Computed values

| crystal | symmetry | system | functional | remark | result |
|---|---|---|---|---|---|
| La7Mo7O30 | R-3 | - | r2SCAN+U | - | hull distance 1 meV/atom; ρ 6.09 g/cm³ |
| BiPS4 | #73 | zirconium at the bismuth position, Wyckoff position 8e (0, 0.25, 0.11), at the chemical potential limit most favorable to the defect | r2SCAN+rVV10 with HSE06 band edges | further charges may be stable | formation energy with the Fermi level at midgap 0.23 eV |
| ZrSiO4 | #141 | nitrogen at the oxygen position | HSE06 | - | trap level E_t − E_v (0/-) 2.48 eV; trap depth E_c − E_t (0/-) 3.96 eV |
| Li4Ca2MgSi2N6 | C2/m | N vacancy, site 8j at 0.18 0.14 0.25 | HSE06 | further charges may be stable | trap level E_t − E_v (0/-) 3.86 eV; trap depth E_c − E_t (0/-) 0.73 eV; trap level E_t − E_v (-/3-) 4.06 eV; trap depth E_c − E_t (-/3-) 0.52 eV |
| Sr2CaZn2Ge2 | #166 | - | r2SCAN+rVV10 | - | calculated bandgap in the monolayer limit 0.00 eV |
| NaCu2HfCl8 | #2 | - | HSE06 | - | calculated bandgap in the monolayer limit 0.99 eV |
| DyAl3Cl12 | #151 | magnesium at the aluminum position, at (x, y, z) = (0.93, 0.07, 5/6), Wyck. 3b | r2SCAN+rVV10 with HSE06 band edges | further charges may be stable; 4f levels left out | trap level E_t − E_v (0/-) 1.78 eV; trap depth E_c − E_t (0/-) 3.92 eV |
| Rb2Mg5As4 | #63 | vanadium at the magnesium position, 8f (0, 0.36, 0.61), growth conditions giving the lowest defect formation energy | r2SCAN+rVV10 with HSE06 band edges | - | formation energy with the Fermi level at midgap 1.17 eV |
| Ba5SnTe6 | #12 | tellurium-on-tin antisite defect | r2SCAN+rVV10 with HSE06 band edges | further charges may be stable | trap level E_t − E_v (2+/0) 0.86 eV; trap depth E_c − E_t (2+/0) 1.44 eV; trap level E_t − E_v (0/-) 1.04 eV; trap depth E_c − E_t (0/-) 1.26 eV; trap level E_t − E_v (-/2-) 1.05 eV; trap depth E_c − E_t (-/2-) 1.25 eV |
| SrGaH5(100) surface | #62 | outermost layer 3 H, subsurface Ga, 2 H, Sr, Sr, 2 H, Ga, H, 2 H and 3 H, from the bulk band edges | HSE06 | - | ionization energy 6.5 eV |
| CuHg2AlS4 | #82 | mercury-on-copper antisite defect, Δμ at the growth limit of lowest defect ΔH_f | r2SCAN with HSE06 band edges | further charges may be stable | formation energy with the Fermi level at midgap 0.05 eV |
| Cu2Cd0.625Zn0.375GeS4 | Pmn21 | random alloy | HSE06 | - | calculated energy gap including spin-orbit interaction 1.70 eV; calculated band-gap bowing 0.02 eV |
| Gd2W4O15(010) surface | #2 | outermost layer O, subsurface O and W | r2SCAN | - | out-of-plane displacement of outer oxygen atoms (positive away from the slab centre) 0.80 Å |
| C4H4BrN2NaO3 | C2/c | O vacancy, site 8f at 0.15 0.12 0.37 | r2SCAN+rVV10 with HSE06 band edges | further charges may be stable | trap level E_t − E_v (+/0) 0.34 eV; trap depth E_c − E_t (+/0) 4.13 eV |
| Ga2Te5 | I4/m | Se on Te's site, site 8h at 0.19 0.33 0, in the growth that favours it most | r2SCAN+rVV10 with HSE06 band edges | - | defect formation energy ΔH_D,q (q = 0, E_F = E_V) 0.16 eV |
| Ba4La3F17 | #1 | barium-on-lanthanum antisite defect, crystallographic site 1a located at 0.34, 0.21, 0.91 | r2SCAN with HSE06 band edges | further charges may be stable | E_ZPL (electron capture, initial charge 0) 5.89 eV; lattice relaxation energy for electron capture by the 0 charge state 2.55 eV; average vibrational quantum for electron capture by a centre of charge 0 49 meV; lower bound to the Huang-Rhys S factor for electron capture at a centre in charge state 0 52.1; classical ΔE_b for nonradiative electron capture at charge 0 1.10 eV; peak photon energy emitted if electron capture by the 0 charge state is radiative 3.34 eV |
| ferroelectric orthorhombic HfO2 | - | arsenic at the oxygen position, crystallographic site 4a located at 0.13, 0.43, 0.36 | r2SCAN with HSE06 band edges | further charges may be stable | number of unpaired electrons per defect of charge +3 0.00; number of unpaired electrons per defect of charge +1 0.00; number of unpaired electrons per defect of charge 0 1; number of unpaired electrons per defect of charge -1 0.00 |
| MoTe0.233S1.767 | #194 | disordered solid solution | r2SCAN+rVV10 | - | V/N 19 Å³ per atom |
| wurtzite AlN | - | hydrogen interstitial next to germanium at the aluminum position | HSE06 | - | total magnetic moment in charge state +2 0 Bohr magnetons; total magnetic moment in charge state 0 0 Bohr magnetons; total magnetic moment in charge state -2 0 Bohr magnetons |
| CaPtSi | #198 | neutral missing platinum atom, Pt-rich conditions | r2SCAN | - | formation energy without structural relaxation 3.62 eV; change in net magnetic moment 0.0 Bohr magnetons |
| MgGeN2 | I-42d | Mg on Ge's site | r2SCAN with HSE06 band edges | further charges may be stable | number of unpaired electrons per defect of charge -1 1; number of unpaired electrons per defect of charge -2 0.00 |
| La4Ti3O12(0001) surface | #148 | outermost layer La, subsurface 3 O, from the bulk band edges | r2SCAN | - | electron affinity 2.0 eV |
| ordered Mg0.5Zn0.5Se | #26 | fluorine at the selenium position, 2b position, fractional coordinates 0.5, 0.34, 0.87 | r2SCAN+rVV10 with HSE06 band edges | - | trap level E_t − E_v (+/-) 2.27 eV; trap depth E_c − E_t (+/-) 0.73 eV |
| Rb2PuI6 | #2 | - | r2SCAN+rVV10 | - | shortest Pu–I bond length 2.98 Å; shortest Rb–I bond length 3.74 Å |
| Ag2MgSnS4 | I-4 | S vacancy | r2SCAN with HSE06 band edges | further charges may be stable | trap level E_t − E_v (2+/+) 0.42 eV; trap depth E_c − E_t (2+/+) 1.51 eV; trap level E_t − E_v (+/0) 0.52 eV; trap depth E_c − E_t (+/0) 1.41 eV |
| ordered Mg0.5Hg0.5Se | #115 | missing mercury atom, Δμ at the growth limit of lowest defect ΔH_f | r2SCAN+rVV10 with HSE06 band edges | further charges may be stable | formation energy with the Fermi level at midgap 1.83 eV |
| rhombohedral Al4C3 | R-3m | (0001) surface, ending in Al over C, from the bulk band edges | r2SCAN | - | ionization energy 4.1 eV |
| PbTeO3 | #76 | interstitial lead | HSE06 | - | trap level E_t − E_v (-/2-) 3.43 eV; trap depth E_c − E_t (-/2-) 0.40 eV |
| diamond cubic Si | Fd-3m | S on Si's site next to a vacancy of Si | HSE06 | another spin is within 0.1 eV | total magnetic moment in charge state 0 0 Bohr magnetons |
| Li5ReO6 | #12 | interstitial lithium, Δμ at the growth limit of lowest defect ΔH_f | r2SCAN with HSE06 band edges | further charges may be stable | formation energy with the Fermi level at midgap -0.65 eV |
| CsNaTe | P4/nmm | Cs vacancy | r2SCAN+rVV10 with HSE06 band edges | further charges may be stable | trap level E_t − E_v (0/-) 0.55 eV; trap depth E_c − E_t (0/-) 2.35 eV |
| LiAsF6 | R-3 | interstitial H | r2SCAN with HSE06 band edges | - | number of unpaired electrons per defect of charge +1 0.00; number of unpaired electrons per defect of charge 0 1; number of unpaired electrons per defect of charge -1 0.00 |